Simulation summary

## As1 Cu1 O4 Pb1(010) surface (No. 2), 11.4 Å film
WC results
calculated energy gap: 2.08 eV

## S1 Se1 W1 (No. 58), free-standing 2D crystal, 3 layers
rev-vdW-DF2 results
ionisation energy: 5.23 eV

## Mg2 S3 Te2 Zn3(11-20) surface (No. 160), 8.2 Å film
WC results
remark: doubtful: it includes the strain energy of another functional's geometry
γ_surf: 0.42 J m-2

## Al1 Ga1 (No. 166), neutral hydrogen interstitial, under -1.5% of biaxial strain in the (0001) plane ({111} on the underlying cubic axes), 32-atom cell, Al-rich
HSE06 results
remark: doubtful: it includes the strain energy of another functional's geometry
formation energy E_f: 0.93 eV

## Al1 Zn1 Zr2(010) surface (No. 38), 8.4 Å film
HSE06 results
remark: doubtful: it includes the strain energy of another functional's geometry
γ_surf: 1.85 J m-2

## CaF2 (Fm-3m), W substituting for Ca, 1 in 8
r2SCAN+D3(BJ)-ATM results
calculated widest gap in the density of states around EF: 4.433 eV
calculated occupied-unoccupied gap: 0.708 eV
experiment: undoped CaF2 (Fm-3m): band gap = 11.8 eV

## As1 Ge1 La4 S2 (No. 10), neutral germanium on the arsenic site, 32-atom cell
HSE06 results
N(E) within ~0.4 eV of EF: 0.202 states/eV per atom

## Li2 Ni1 O3(010) surface (No. 12), 8.4 Å film
PBEsol results
work function: 5.50 eV

## La1 O3 Sr2 (No. 12)
PBEsol results
N(E) within ~0.4 eV of EF: 0.255 states/eV per atom

## Hf2 N4 Sn1 (No. 63)
WC results
remark: doubtful: it includes the strain energy of another functional's geometry
ΔHf: -0.96 eV/atom

## Au3Ag (P-6m2)
r2SCAN results
N(E) within ~0.2 eV of EF: 0.280 states/eV per atom
⟨vF⟩: 13.21 10⁵ m/s

## B2 Co1 Mo2(100) surface (No. 71), 9.4 Å film
r2SCAN+rVV10 results
γ_surf: 4.43 J m-2

## Gd2Nb2PO7 (P1), close pair
PBEsol+U results
remark: doubtful: it includes the strain energy of another functional's geometry
pair interaction energy (negative = attractive): -3.501 eV

## MgScPdNi (F-43m), neutral Pd vacancy, 32-atom cell
HSE06 results
N(E) within ~0.4 eV of EF: 0.484 states/eV per atom

## Al2 Ir2 Mn3 Ti1 (No. 115), tantalum substituting for titanium, 1 in 4
r2SCAN results
remark: doubtful: it includes the strain energy of another functional's geometry
substitutional energy: 0.92 eV

## Co1 P1 Te1 (No. 31)
PBEsol results
ΔHf: -0.37 eV/atom

## Y2LuScO6 (P-6m2), (11-20) surface, 3.6 Å film
MACE-MPA-0 (machine-learned potential) results
γ_surf: 0.97 J m-2

## CeCo4B4-type YRh4B4, gallium substituting for boron, 1 in 16
SevenNet-0 (machine-learned potential) results
substitutional energy: -0.07 eV

## Nb2 Ru1 (No. 164)
PBEsol results
remark: without LO-TO splitting
highest optical phonon frequency at Γ: 249 cm⁻¹

## perovskite NaCoF3(100) surface, 11.2 Å film
PBEsol+U results
remark: not the ground state
maximum spin magnetic moment on a single atom: 2.771 μ_B

## Cu1 In3 Sr1 (No. 107), lanthanum substituting for strontium, 1 in 5
BEEF-vdW results
N(E) within ~0.4 eV of EF: 0.441 states/eV per atom

## Au1 Zr3(110) surface (No. 123), 6.8 Å film
HSE06 results
remark: doubtful: it includes the strain energy of another functional's geometry
γ_surf: 1.68 J m-2

## Bi1 Cs1 Rb1 Tl1, (010)-oriented film, about 9 Å thick (on the ordered crystal's own axes), with Na for the outermost Rb
HSE06 results
electron affinity: 1.90 eV

## Nb1 S8 Ta2 W1 (No. 156), antimony substituting for tantalum (site 2 of 2), 1 in 6
LDA results
N(E) within ~0.4 eV of EF: 0.475 states/eV per atom